First-principles data

## bare Mo(110), Al atom (bonded to C and 2 Cl, and to 2 Mo of the surface) of intact adsorbed AlMeCl2, coverage 0.89 per nm²
r²SCAN+rVV10 results
remark: at best metastable, as a reacted form is lower
bond length Al-C: 1.95 Å
shortest bond length Al-Cl: 2.30 Å
longest bond length Al-Cl: 2.45 Å
shortest bond length Al-Mo (to the surface): 2.63 Å
longest bond length Al-Mo (to the surface): 2.95 Å
height above the adsorbate-free surface's top heavy atom: 2.4 Å